First-principles data

According to r2SCAN+SOC, neutral N_i in tetragonal Sc4Rh3Cu [P4/mmm] (supercell size: 32 atoms) has a density of states within about 0.4 eV of the Fermi level of 0.422 states/eV per atom.